Simulation summary

r2SCAN+U gives Sr2AlVO5 (Ima2) (remark: without LO-TO splitting) a highest-frequency Γ mode without LO–TO splitting of 840 cm-1.
r²SCAN predicts that the lanthanum copper oxide LaCu2O4 (I4_1/a, tetragonal) (remark: without LO-TO splitting) has a highest-frequency Γ mode without LO–TO splitting of 620 cm-1.